otherwise H-covered Ge(001)-2×1 at ε∥ = +1.5%, reaction Cl* + H* → HCl(g) (recombinative desorption) at the two atoms of one dimer (Ge-Cl and Ge-H), surface supercell of 2.64 nm² | HSE06-D3(BJ)//r2SCAN+rVV10 with a ωB97M-V cluster correction (remark: r2SCAN+rVV10 missed its lab check on barriers; no saddle was found) | activation barrier: 2.16 eV
N(CH₃)₂ adlayer on the Sc/Si-terminated ScSi(010) surface (c < a < b), A = 1.16 nm² | rev-vdW-DF2 | work function (3.4 per nm²): 3.12 eV | mean Bader charge per adsorbate (3.4 per nm²): -0.75 e | work function (5.2 per nm²): 3.65 eV | mean Bader charge per adsorbate (5.2 per nm²): -0.60 e
cubic cobalt monosilicide(201) slab (P2₁3, cubic), outer planes as cut: Co/Co/Co/Co at depths of 0.0/0.2/0.6/0.7 Å | r2SCAN+rVV10//rev-vdW-DF2 (remark: not checked against measurements) | work function: 4.48 eV [experimental value: CoSi (P213): work function = 4.87 eV (polycrystal)]
C₂H₄⁺ formation from gas-phase CH₂FCH₂ (e⁻ + CH₂FCH₂ → C₂H₄⁺ + F + 2e⁻), parent molecule: 2-fluoroethyl radical | B2GP-PLYP-D3(BJ)//ωB97X-D3(BJ) (remark: not checked against measurements) | thermochemical threshold energy at 0 K: 12.26 eV
tetragonal tin(II) oxide, Hᵢ–Hᵢ center, charge 0, atom: Sn with 4 O at 2.20 Å, 2.3 Å from the defect | HSE06 ΔSCF on r2SCAN geometries (remark: such values missed their lab check, which had only other elements) | core-level Sn 3d binding-energy shift (relative to the perfect crystal): -0.14 eV
isolated N⁰–Te⁰ atom pair, lowest-energy state found, μ > 0 for Te(δ+) polarity | scalar-relativistic r2SCAN | dipole moment (0.45 Å apart): 2.21 D | dipole moment (0.5 Å apart): 2.36 D | dipole moment (0.6 Å apart): 1.88 D | dipole moment (0.7 Å apart): -1.88 D | dipole moment (0.8 Å apart): -2.08 D | dipole moment (0.9 Å apart): -1.97 D
Rh(cyclo[C(CHCH3)CHCHCHCH]) adsorbed on Rh(111) precovered with 4.0 N per nm², A = 1.01 nm² | rev-vdW-DF2 | net Bader charge on the adsorbate: 0.44 e | work function change on adsorption: -1.43 eV | highest harmonic wavenumber of the adsorbate: 3154 cm-1
F on O's site in amorphous InGaZnO4 of low density (4.75 g/cm³), mean over sites | HISS (remark: a learned potential made the glass; not checked against measurements; some of its traps are shallow in r2SCAN, and may ionise in a larger cell) | transition level below conduction band (+1/-1): -0.12 eV
4H-carborundum (P6₃mc, hexagonal), point defect Zn_Si, 4H, charge state +1, S = 3/2, hexagonal Si site, approximately C_3v symmetry | r2SCAN on HSE06 geometries (remark: such values missed their lab check; not corrected for spin contamination; values under 150 MHz may be the supercell's) | zero-field splitting D (spin-spin part only): 101 MHz | size of the zero-field splitting E (spin-spin part only): 0.00 MHz
gas-phase dissociative electron attachment e⁻ + tBuOH → OtBu + H⁻, parent molecule: tert-butanol | r2SCAN-D4//ωB97X-D3(BJ) (remark: not checked against measurements) | thermochemical threshold energy at 0 K: 3.57 eV
monoclinic gallium sesquioxide, point defect Feᵢ, in the lowest-energy configuration along its migration path | HSE06 (remark: a rival form or path lies close; the supercell may bias an open shell's anisotropy; not checked against measurements) | lowest principal value of the elastic dipole (positive if it expands the crystal) (charge +2, Fermi level at the valence band top): 11.5 eV | middle principal value of the elastic dipole (positive if it expands the crystal) (charge +2, Fermi level at the valence band top): 19.6 eV | highest principal value of the elastic dipole (positive if it expands the crystal) (charge +2, Fermi level at the valence band top): 24.2 eV
amorphous Ga-Zn oxide (Ga:Zn = 2:1), O atom (neighbours Ga at 1.81 Å (which has 4 O), Ga at 1.85 Å (4 O), Ga at 2.17 Å (4 O); 2.59 Å from the defect) at an O vacancy holding one H (charge -1; as H on metal; the missing O was bonded to 3 Ga; nearest metals Ga at 1.4 Å, Ga at 1.6 Å, Ga at 2.2 Å, Ga at 3.4 Å and Zn at 3.4 Å) | LAK on r2SCAN geometries (remark: such values missed their lab check; a learned potential made the glass; metals trap two of the electrons, and in HSE06 such forms are almost never as stable as charge +1) | quadrupole coupling C_Q of ¹⁷O: -5.26 MHz | field-gradient asymmetry η: 0.85
monoclinic zirconium(IV) oxide, Mg_Zr–Hᵢ center, net charge -1 e | r2SCAN | Bader charge of O (one atom 1.4 Å from the defect's centre): -1.39 e | Bader charge of O (one atom 1.6 Å from the defect's centre): -1.34 e | Bader charge of O (one atom 2.3 Å from the defect's centre): -1.31 e | Bader charge of O (one atom 2.5 Å from the defect's centre): -1.38 e | Bader charge of O (one atom 2.7 Å from the defect's centre): -1.34 e | Bader charge of O (one atom 2.9 Å from the defect's centre): -1.39 e
amorphous Si3N4 with 4.3 NH2 and 4.3 NH per nm², (ethylcyclopentadienyl)(pyrrolyl)ruthenium adsorbed on a full inhibitor layer of acetylacetone (enol) (bound by Hacac + NH2* → C5H7O2* + NH3; 3.4 per nm²), less one molecule per cell,, 1.16 nm² cell | transition-state theory on r2SCAN+rVV10 (remark: not checked against measurements; one patch of a glass that a learned potential made; the slab has a lower form; with estimated vibrations) | Arrhenius activation energy of molecular desorption (250 °C): 0.75 eV | log10 of the prefactor of molecular desorption in s⁻¹ (250 °C): 18.0 | log10 of the rate constant of molecular desorption in s⁻¹ (150 °C): 8.9 | log10 of the rate constant of molecular desorption in s⁻¹ (250 °C): 10.7 | log10 of the rate constant of molecular desorption in s⁻¹ (350 °C): 11.8
ε-NiIn (P6/mmm, hexagonal), after r2SCAN structural relaxation | HSE06 + Boltzmann transport with a constant relaxation time (remark: the same calculation in r2SCAN missed its lab check on Hall coefficients for a constant mean free path; so anisotropic that a polycrystal's value can lie far from the mean) | ordinary weak-field Hall coefficient at 295 K (negative if electron-like) (field along a): 1.64 ×10⁻¹⁰ m³/C | ordinary weak-field Hall coefficient at 295 K (negative if electron-like) (field along c): -4.59 ×10⁻¹⁰ m³/C | ordinary weak-field Hall coefficient at 295 K (negative if electron-like) (averaged over directions): -0.436 ×10⁻¹⁰ m³/C
the aqueous cleavage of the Si-O bond of Si(OH)F2-OH by HF with H3O⁺, 3 further explicit waters, etchant at 1 mol/L, its parts already together, associative path | LC-ωPBE-D3(BJ)/SMD//B3LYP-D4 (remark: this method missed its lab check) | Gibbs energy of the reactant complex relative to the separated reactants (25 °C): 31.2 kJ/mol | Gibbs energy of the first transition state relative to the separated reactants (Si-F forms, 25 °C): 52.2 kJ/mol | Gibbs energy of the first intermediate relative to the separated reactants (adduct, 25 °C): 21.4 kJ/mol | Gibbs energy of the second transition state relative to the separated reactants (H transfer, 25 °C): 22.5 kJ/mol | Gibbs energy of the second intermediate relative to the separated reactants (adduct, 25 °C): 12.6 kJ/mol | Gibbs energy of the third transition state relative to the separated reactants (Si-O breaks, 25 °C): 35.0 kJ/mol